Computed values

* PuGd6O12 [R-3, #148]: r²SCAN shifted to the HSE06 gap zero-frequency electronic refractive index 2.06, high-frequency dielectric constant ε∞ 4.26, refractive index at a wavelength of 589 nm 2.12, long-wavelength Δn 0.049, birefringence (λ = 589 nm) 0.054, Abbe number 23
* HfPb3Tl2Se6 [C2/m, #12]: r²SCAN+rVV10 minimum Hf–Se interatomic distance 2.70 Å, minimum Pb–Se interatomic distance 2.91 Å, minimum Tl–Se interatomic distance 3.13 Å
* CrMn3MgO8 [C2/m, #12]: r²SCAN+U formation energy from the elements -2.11 eV/atom
* Rb3Cs5Cl8 [R-3m, #166]: r²SCAN+rVV10 minimum Rb–Cl interatomic distance 3.32 Å, minimum Cs–Cl interatomic distance 3.39 Å
* InPt2Pr2 [P4/mbm, #127]: r²SCAN formation energy from the elements -1.09 eV/atom
* Ag5Ca2F12 [P-1, #2]: r²SCAN electron effective mass m* 12.00 m₀
* Cu2InAlSe2S2 [C2]: r²SCAN n-type DOS effective mass 0.16 m₀, conduction-band effective DOS at room temperature 1.6e+18 cm⁻³, splitting between the lowest and second-lowest conduction bands 1.38 eV, effective hole mass 1.3 m₀, hole density-of-states effective mass 2.6 m₀, hole effective density of states (Nv) at room temperature 1e+20 cm⁻³
* AlHf3CN [P-3m1, #164]: r²SCAN calculated energy gap 0.00 eV